With r2SCAN+U, we obtain for CoPd2ZrO6 (Imma) (remark: the magnetic order is undecided) a magnetic moment of 0.11 μ_B/atom.

With r2SCAN, harmonic, we obtain for ScW2Re2C4 (P-3m1) a lowest Γ-point optical phonon frequency (r2SCAN, negative if imaginary) of 85 1/cm, a r2SCAN wavenumber of the highest optical mode at Γ excluding the non-analytical term of 796 1/cm, a lowest phonon frequency at cell-doubling wave vectors from r2SCAN (negative values denote imaginary modes) of 43 1/cm, a r2SCAN most negative phonon frequency (0 if no imaginary modes) of 0 1/cm, a phonon cutoff frequency from r2SCAN of 796 1/cm and a phonon DOS centroid (r2SCAN) of 398 1/cm.

With r²SCAN, we obtain for Sc4O5 (I4/m) a shear modulus of elasticity of 103 GPa and an elastic modulus (E) of 258 GPa.

Calculations on Mn2GaGe (I4mm) with r²SCAN yield a magnetization allowing for noncollinear spins of 0.00 T and a ΔE = E(FM) − E(lowest order, noncollinear included) of 214 meV per magnetic atom.

Calculations on CsCuTe4 (P212121) with r2SCAN+rVV10, Reuss's bound at 300 K yield a r2SCAN-calculated K_Reuss at 300 K of 14.7 GPa.

Calculations on ErFeZn2 (P1) with r²SCAN yield a mean atomic volume of 17.5 Å3/atom.

With r²SCAN, we obtain for Co2Sn5 (C2/c) an E_form of 0.18 eV atom⁻¹.

Calculations on Mn2ZnAl (I4/mmm) with r²SCAN (remark: the magnetic order is undecided) yield a maximum on-site magnetic moment of 3.20 μ_B, a J_s of 1.32 T, an abs(P(E_F)) of 52 % and a ferromagnetic stabilization energy relative to the lowest competing magnetic order of 0.0 meV per magnetic atom.

With r²SCAN, we obtain for Fe2Co4AlGe (P4/mmm) an E_form of -0.32 eV atom⁻¹.

With r²SCAN, we obtain for Co4Ni7Zn (P4/mmm) a bulk modulus K of 204 GPa.

With r²SCAN, we obtain for GdNbSiN4 (Cc) an E_form of -1.36 eV atom⁻¹.

With r²SCAN, we obtain for Ba2SrFeN3 (P61) a maximum on-site magnetic moment of 1.60 μ_B, a J_s of 0.00 T and a ferromagnetic stabilization energy relative to the lowest competing magnetic order of -55 meV per magnetic atom.

With HSE, we obtain for Na4CaCd3Zr2O10 (P-1) an E_form of -2.19 eV atom⁻¹.

Calculations on ZnPdScF7 (P-1) with r²SCAN yield a maximum on-site magnetic moment of 1.40 μ_B, a J_s of 0.00 T and a ferromagnetic stabilization energy relative to the lowest competing magnetic order of -27 meV per magnetic atom.

Calculations on Li6TiSi (P4/mmm) with r²SCAN yield a magnetic moment of 0.00 μ_B/atom.

With r²SCAN, we obtain for Ni2Pd3Cu (P4/mmm) a density of 10.61 g/cm3, a decomposition energy (negative if stable) of 43 meV atom⁻¹, an atomization energy per atom of 4.26 eV atom⁻¹ and a DOS(E_F) of 1.15 per eV per atom.